Simulation summary

Al₂O₃ (amorphous) on WSe₂ (monolayer), O atom (bonded to 3 Al at 1.76 to 1.83 Å; 5.9 Å into the amorphous Al2O3 from the interface) in a stack by PBEsol ΔSCF on HSE06+D3(BJ) geometries (remark: atoms' shifts narrowly missed their lab check; one small model of the interface) => O 1s CLS vs. mean BE inside a-Al₂O₃ 0.51 eV, initial-state O 1s core-level shift with respect to the average line position inside the a-Al₂O₃ 0.44 eV, core-hole screening contribution to the O 1s shift with respect to the average line in the interior of the amorphous Al₂O₃ 0.07 eV
dehydrated amorphous SiO₂ with strained, exposed Si sites and 1.4 free OH/nm², O atom (in C2F3O2; bonded to C) of reacted CF3COOH (split into C2F3O2 (on Si) and H (on O)), coverage 0.69 per nm² by HSE06 ΔSCF on r²SCAN+rVV10 geometries (remark: not checked against measurements; one small patch, and a learned potential made the glass; the surface is metastable, as it has a lower form; other products may be lower) => O 1s core-electron binding energy shift (ΔCEBE) relative to O bound to C in an isolated CF₃COOH molecule -0.61 eV
amorphous Al₂O₃ with an amorphous ZrO₂ overlayer, O atom (bonded to 3 Al at 1.77 to 1.80 Å; 4.7 Å from the defect's centre; 3.4 Å into the amorphous Al2O3 from the interface) at an O vacancy (charge 0; 5.2 Å into the amorphous Al2O3 from the interface) in a stack by HSE06 ΔSCF (remark: atoms' shifts narrowly missed their lab check; one small model of the interface) => O 1s CLS vs. the same atom with the defect absent -0.11 eV
β-Si3N4 [P63/m], O on N's site next to P on Si's site, charge 0, on the N site with 3 Si at 1.73 Å, atom: O with 2 Si at 1.64 Å, part of the defect by HSE06 ΔSCF on r²SCAN geometries (remark: such values missed their lab check) => O 1s core-level binding energy shift relative to substitutional O on the N site in charge state +1 -2.54 eV